| compound | space group | theory | result |
|---|---|---|---|
| Co3Ga2Al | P4/mmm | r²SCAN | average Bader volume of Co 13.8 Å3; average Bader volume of Ga 11.4 Å3; average Bader volume of Al 5.1 Å3 |
| rubidium calcium arsenide (RbCaAs) | P4/nmm, No. 129 | r2SCAN+rVV10 | average Bader volume of Rb 33.1 Å3; average Bader volume of Ca 15.8 Å3; average Bader volume of As 54.2 Å3 |
| yttrium copper gold germanide (Y2CuAuGe2) | P3m1, No. 156 | r²SCAN | average Bader volume of Y 15.3 Å3; average Bader volume of Cu 17.6 Å3; average Bader volume of Au 25.5 Å3; average Bader volume of Ge 22.9 Å3 |
| plutonium dodecaboride (PuB12) | Fm-3m, No. 225 | r²SCAN | average Bader volume of Pu 15.8 Å3; average Bader volume of B 7.4 Å3 |
| BiSb3 | Pmm2 | r2SCAN+rVV10 | average Bader volume of Bi 31.2 Å3; average Bader volume of Sb 32.1 Å3 |
| Zr4BiAsP2 | P-6m2, No. 187 | r²SCAN | average Bader volume of Zr 14.6 Å3; average Bader volume of Bi 32.7 Å3; average Bader volume of As 26.9 Å3; average Bader volume of P 23.9 Å3 |
| La2NbPt3Ge4 | P-4m2 | r²SCAN | average Bader volume of La 21.3 Å3; average Bader volume of Nb 16.9 Å3; average Bader volume of Pt 23.7 Å3; average Bader volume of Ge 17.1 Å3 |
| La3ONSe2 | C2/m, No. 12 | r²SCAN | average Bader volume of La 21.5 Å3; average Bader volume of O 15.4 Å3; average Bader volume of N 17.7 Å3; average Bader volume of Se 36.1 Å3 |
| Y-Ta-Ga compound YTa2Ga4 | I4/mmm, No. 139 | r²SCAN | average Bader volume of Y 15.4 Å3; average Bader volume of Ta 17.5 Å3; average Bader volume of Ga 18.5 Å3 |
| calcium nickel tantalum oxide (Ca2NiTa2O8) | C2/c, No. 15 | r2SCAN+U | average Bader volume of Ca 11.3 Å3; average Bader volume of Ni 9.6 Å3; average Bader volume of Ta 9.6 Å3; average Bader volume of O 13.2 Å3 |
| K4EuGe2Se6 | C2 | r2SCAN+rVV10 | average Bader volume of K 21.7 Å3; average Bader volume of Eu 22.2 Å3; average Bader volume of Ge 17.1 Å3; average Bader volume of Se 40.9 Å3 |
| CsGa2P5O16 | Pc, No. 7 | r²SCAN | average Bader volume of Cs 36.4 Å3; average Bader volume of Ga 6.7 Å3; average Bader volume of P 2.8 Å3; average Bader volume of O 15.6 Å3 |